First-principles data

Crystal; Symmetry; Method; r2SCAN gap with SOC [eV]; experiment
Na2HgZrSe4; P2/m; r2SCAN with spin–orbit coupling; 0.51; -
InHfF5; Immm; r2SCAN with spin–orbit coupling; 4.47; -
Cu2HfTeSeS; C2/m; r2SCAN with spin–orbit coupling; 0.33; -
3R-CuInO2; -; r2SCAN with spin–orbit coupling; 0.67; -
Na3AsSO3·7H2O; P21; r2SCAN with spin–orbit coupling; 4.19; -
C13H10F3N3O2; P-1; r2SCAN with spin–orbit coupling; 2.52; -
RbKCd3O4; Cm; r2SCAN with spin–orbit coupling; 0.82; -
CsSc3F10; Pmma; r2SCAN with spin–orbit coupling; 6.28; -
SrBiGaO4; Cmcm; r2SCAN with spin–orbit coupling; 1.95; -
KBiF6; P42/mcm; r2SCAN with spin–orbit coupling; 3.92; -
MgGeP2; P-4m2; r2SCAN with spin–orbit coupling; 0.56; MgGeP2 (sphalerite, F-43m): band gap = 2.0 eV
K2Sr2UO6; C2/m; r2SCAN with spin–orbit coupling; 2.29; -